crystal & symmetry & functional & shear modulus of elasticity [GPa] & Young's modulus [GPa] & observed \\
\hline
BaBi6O & P-3m1 & r²SCAN & 9 & 25 & - \\
C$_{2}$NSc$_{2}$V & #194 & r²SCAN & 149 & 362 & - \\
Mg-Pt-Bi compound MgPtBi & #216 & r2SCAN+rVV10 & 33 & 89 & - \\
Cl$_{2}$S$_{4}$Sc$_{5}$ & #156 & r²SCAN & 22 & 55 & - \\
hafnium selenide (HfSe) & #129 & r2SCAN+D4 & 45 & 113 & - \\
KIn2PTe2 & P-4m2 & r2SCAN+rVV10 & 15 & 40 & - \\
GeMgSe$_{3}$ & #6 & r2SCAN+rVV10 & 19 & 48 & - \\
B$_{2}$O$_{6}$RhSc & #148 & r²SCAN & 93 & 241 & - \\
Al$_{10}$F$_{36}$MgNiTl$_{2}$ & #2 & r²SCAN & 57 & 127 & - \\
α-copper pyrovanadate & - & r2SCAN+U & 29 & 78 & - \\
P$_{5}$Si$_{2}$Ta$_{2}$ & #160 & r2SCAN+rVV10 & 44 & 106 & - \\
Sc2ZnB6 & Pmma & r²SCAN & 155 & 365 & - \\
Ge$_{3}$La$_{5}$N & #130 & GGA-PBEsol & 29 & 73 & - \\
aluminum boride (Al$_{3}$B$_{4}$) & #166 & LDA & 102 & 254 & - \\
indium gallium selenide (InGaSe$_{3}$) & #8 & r2SCAN+rVV10 & 18 & 46 & - \\
V-Mn-Co-Ga compound V$_{2}$Mn$_{5}$Co$_{2}$Ga$_{3}$ & #71 & r²SCAN & 78 & 190 & - \\
Nb6C5N & C2/m & r²SCAN & 198 & 489 & - \\
Ti4O5N2 & P-1 & r²SCAN & 102 & 262 & - \\
barium niobium oxide (BaNb$_{2}$O$_{4}$) & #59 & r2SCAN+rVV10 & 67 & 177 & - \\
barium ruthenium germanide (BaRu$_{3}$Ge$_{2}$) & #191 & r²SCAN & 75 & 192 & - \\
chalcopyrite copper gallium telluride & - & r2SCAN+rVV10 & 28 & 73 & Young's modulus = 60.4 GPa (chalcopyrite, ultrasound) \\
Ba2TaNb4O9 & P4/mmm & r²SCAN & 117 & 293 & - \\
iridium beryllium boride (IrBeB$_{3}$) & #31 & GGA-PBEsol & 203 & 493 & - \\
O$_{6}$TeZr$_{2}$ & #14 & r2SCAN+D4 & 51 & 131 & - \\
Ag$_{2}$MgO$_{4}$Si & #82 & r²SCAN & 19 & 54 & - \\
Bi$_{2}$HfO$_{4}$S & #14 & r2SCAN+rVV10 & 39 & 106 & - \\
platinum gallium vanadium telluride (PtGa$_{2}$V$_{2}$Te$_{7}$) & #156 & r2SCAN+D4 & 19 & 47 & - \\
Ca$_{2}$GeSe$_{3}$ & #164 & r2SCAN+rVV10 & 38 & 93 & - \\
F$_{5}$O$_{7}$Ta$_{4}$ & #12 & r²SCAN & 75 & 196 & - \\
MgTaVRhIr2Sb3 & Cm & r²SCAN & 66 & 175 & - \\
magnesium aluminum titanium oxide (MgAl$_{2}$TiO$_{6}$) & #146 & r2SCAN+U & 122 & 307 & - \\
Bi2MgSnS5 & P3m1 & r²SCAN & 17 & 42 & - \\